Simulation summary

formula & symmetry & system & method & remark & result \\
\hline
KICl2 & Pnma & - & r2SCAN+rVV10 & - & calculated minimum vertical gap between the valence and conduction bands 2.59 eV \\
BSeF & Amm2, no. 38 & gap: HSE06, wavelength: 589, thickness: 500 & PBE with independent particles and HSE06's gap, where absorption reaches 1 per μm & by direct transitions alone, 0.17 eV above the indirect gap & threshold energy hν for an absorption coefficient of 1 per micron 3.70 eV \\
BaMgBiCl & P4/nmm, no. 129 & - & r2SCAN+rVV10 & - & enthalpy of formation -1.6 eV per atom \\
SrCa2Hg & Cmcm & - & r²SCAN & - & enthalpy of formation -0.3 eV per atom \\
NdTiO₂N & P2₁2₁2₁, no. 19 & - & r²SCAN & without LO-TO splitting & maximum zone-center phonon frequency (no LO-TO splitting) 866 cm^-1 \\
ordered Mg₀.₅Cd₀.₅Zr₃Al & Cmmm, no. 65 & - & anisotropic Eliashberg theory in r2SCAN & - & anisotropic Eliashberg Tc (r2SCAN) 2.2 K \\
Rb₂Hg₃Cl₄ & I4/mmm, no. 139 & - & r²SCAN & - & calculated energy gap 0.8 eV \\
LuTh₂Si₆ & P6/mmm, no. 191 & - & r²SCAN & - & maximum zone-center phonon frequency without the nonanalytic correction 439 cm^-1; minimum optical vibrational frequency 63 cm^-1; vibrational frequency of lutetium moving in phase with its own copies 78 cm^-1 \\